Computed values

r²SCAN predicts that a (11-20)-oriented surface of Cs2PdTeO6 (space group #164) (t_film = 12.8 Å) has an ionization potential of 6.1 eV.
HISS gives a 2D form of GeO (space group #31) (N = 2 layers) an ionization potential of 6.0 eV.
HSE06 gives a (001) film of BiF2Cl (about 14 Å thick (on the ordered crystal's own axes), with Br for the outermost F) an ionization potential of 8.3 eV.
HSE06 predicts that a (010)-oriented surface of GaO (space group #71) (t_film = 6.0 Å) has an ionization potential of 5.8 eV.
HISS gives a (001)-oriented surface of Cs2TlVSe4 (space group #121) (t_film = 11.5 Å) an ionization potential of 5.5 eV.
HISS gives a (010)-oriented surface of RbSnCl3 (space group #38) (t_film = 11.4 Å) (remark: doubtful: the cells may differ in a second way, such as a distortion that only some of them made, so their differences needn't come from the stated change) an ionization potential of 6.1 eV.
r²SCAN predicts that a (110)-oriented surface of Pb3Sn2Se2Te3 (space group #12) (t_film = 8.3 Å) has an ionization potential of 4.8 eV.
AM05 gives a (101)-oriented surface of InGa2Te4 (space group #121) (t_film = 10.9 Å) an ionization potential of 4.7 eV.
GGA-PBEsol gives a (010)-oriented surface of AgTl3Te2 (space group #14) (t_film = 11.1 Å) an ionization potential of 4.6 eV.
HSE12s+SOC predicts that a (11-20)-oriented surface of LaCu2InO4 (space group #164) (t_film = 5.4 Å) has an ionization potential of 4.9 eV.
r²SCAN gives a (11-20)-oriented surface of ordered Cd0.2Hg0.4Zn0.4Se (space group #160) (t_film = 4.2 Å) an ionization potential of 5.9 eV.
LDA gives the (100) surface of ZnSe (space group P42/mnm) (10.3 Å film) an ionization potential of 6.0 eV. In experiments on ZnSe (F-43m), the ionisation energy is 6.82 eV (vacuum-cleaved surface).
GGA-PBEsol gives a (11-20)-oriented surface of CdS (space group #160) (t_film = 4.1 Å) an ionization potential of 6.1 eV. In the lab, CdS (P63mc) shows an ionisation energy of 7.21 eV.
HISS gives a (11-20)-oriented surface of ordered Mg0.4Cd0.6S (space group #166) (t_film = 3.8 Å) an ionization potential of 6.5 eV.
r²SCAN gives the (100) surface of Pb3SSeTe (space group C2/m) (13.0 Å film) an ionization potential of 4.5 eV.
r²SCAN predicts that a (001)-oriented surface of K2TlBr3 (space group #71) (t_film = 7.0 Å) has an ionization potential of 5.0 eV.